Computed values

Calculations on an O atom (neighbours Ga at 1.87 Å (which has 4 O), Zn at 2.00 Å (5 O), Zn at 2.00 Å (3 O), Ga at 2.33 Å (5 O); H at 2.22 Å; 2.22 Å from the defect) at an O vacancy holding one H (charge -1; as H on metal; the missing O was bonded to 2 Ga and 1 Zn; nearest metals Ga at 1.3 Å, Ga at 2.0 Å, Zn at 2.1 Å, Ga at 3.1 Å and Ga at 3.3 Å) in amorphous gallium zinc oxide with an atomic Ga:Zn ratio of 2:1 with HSE06 ΔSCF on r²SCAN geometries (remark: not checked against measurements; a learned potential made the glass; metals trap two of the electrons, and in HSE06 such forms are almost never as stable as charge +1; without the cell's charged background, about 0.2 eV higher per unit of positive charge) yield a core-electron binding energy shift ΔCEBE of O 1s from the O mean in the defect-free film of -0.43 eV.
With ωB97M-V//ωB97X-D3(BJ), we obtain for the gas-phase dissociative electron attachment e⁻ + SbEt2 → SbEt⁻ + C2H5 (remark: not checked against measurements) a thermodynamic threshold energy at 0 K of 1.07 eV.
With PBE0-D3(BJ), we obtain for the gas-phase reaction InMe2(NHEt) → InMe2(NH2) + C2H4 (remark: not checked against measurements) a Δ‡H at 298 K (one step) of 252.4 kJ/mol and a Δ‡S (one step, 298 K, 1 bar) of -1 J/(mol K).
With r2SCAN meta-GGA, we obtain for H interstitial defect in a low-density amorphous InGaZnO4 network (5.53 g cm⁻³) (defect charge -1, H bridging Ga and Zn at 1.62 and 2.02 Å respectively, H to nearest O 2.44 Å) (remark: a learned potential made the glass; this method's wavenumbers just missed their lab check) a highest harmonic wavenumber of H of 1686 cm-1 and a Bader charge of the hydrogen atom of -0.46 e.